DFT results

Ba3MgSb2O9 (P63/mmc) by r²SCAN → ΔEf -2.5 eV per atom
tetragonal magnesium thiogallate (I-4) by r2SCAN+rVV10 → ΔEf -1.1 eV per atom
D022 tantalum trialuminide(101) slab (I4/mmm) by r²SCAN → surface energy 2.0 J m⁻²
Ta3Ge (I-4), (110) surface by r²SCAN → electron work function 3.9 eV
triclinic Hg2P2O7·2H2O (P-1) by r2SCAN+rVV10 → crystal density 5.51 g/cm3, energy above the convex hull of competing phases 4 meV atom⁻¹, atomisation energy per atom 4.07 eV per atom
tetragonal Ag1 As1 Cu2 S4 (I-42m) by HSE → calculated minimum direct energy gap 1.20 eV
triclinic Sr2 Te3 (P-1) by the RPA on formation and cohesion (on r2SCAN's orbitals) → cohesive energy E_coh from ACFDT-RPA 3.44 eV per atom, ΔEf^RPA -1.49 eV per atom
Mn2CoPb (Imm2) by r²SCAN → crystal density 9.61 g/cm3, energy above the convex hull of competing phases 377 meV atom⁻¹, atomisation energy per atom 3.29 eV per atom, total DOS at the Fermi energy 0.57 per eV per atom